Calculated properties

HfNiGe (space group Pnma), r2SCAN-optimized geometry with lattice parameters b < a < c by r2SCAN + Boltzmann transport with a constant relaxation time (remark: this method missed its lab check on Hall coefficients for a constant mean free path; so anisotropic that a polycrystal's value can lie far from the mean) -> weak-field ordinary Hall coefficient at 295 K with the magnetic field along the a axis -158 ×10⁻¹⁰ m³/C, ordinary Hall effect (OHE) coefficient in a weak b-axis magnetic field at 295 K (negative for electrons) 31.6 ×10⁻¹⁰ m³/C, normal Hall coefficient at 295 K in a weak magnetic field parallel to c (negative for n-type conduction) 111 ×10⁻¹⁰ m³/C, low-field ordinary Hall constant at 295 K, averaged over field directions (positive if hole-like) -5.00 ×10⁻¹⁰ m³/C
Ru<sub>3</sub>Sn<sub>7</sub> (space group Im-3m), crystal structure from r2SCAN by PBEsol + Boltzmann transport with a constant relaxation time (remark: the same calculation in r2SCAN missed its lab check on Hall coefficients for a constant mean free path) -> weak-field ordinary Hall coefficient at 295 K 10.0 ×10⁻¹⁰ m³/C
BaZnSn (space group P6<sub>3</sub>/mmc), crystal structure from r2SCAN by r2SCAN + spin-orbit coupling + Boltzmann transport with a constant relaxation time (remark: the same calculation in r2SCAN missed its lab check on Hall coefficients for a constant mean free path; the mean Hall coefficient's sign depends on the scattering that is assumed; so anisotropic that a polycrystal's value can lie far from the mean) -> weak-field ordinary Hall coefficient at 295 K with the magnetic field along the a axis 23.4 ×10⁻¹⁰ m³/C, normal Hall coefficient at 295 K in a weak magnetic field parallel to c (negative for n-type conduction) 121 ×10⁻¹⁰ m³/C, low-field ordinary Hall constant at 295 K, averaged over field directions (positive if hole-like) 55.9 ×10⁻¹⁰ m³/C
LaOsSi<sub>3</sub> (space group I4mm), crystal structure from r2SCAN by HSE06 + Boltzmann transport with a constant relaxation time (remark: the same calculation in r2SCAN missed its lab check on Hall coefficients for a constant mean free path) -> weak-field ordinary Hall coefficient at 295 K with the magnetic field along the a axis 1.88 ×10⁻¹⁰ m³/C, normal Hall coefficient at 295 K in a weak magnetic field parallel to c (negative for n-type conduction) 2.78 ×10⁻¹⁰ m³/C, low-field ordinary Hall constant at 295 K, averaged over field directions (positive if hole-like) 2.18 ×10⁻¹⁰ m³/C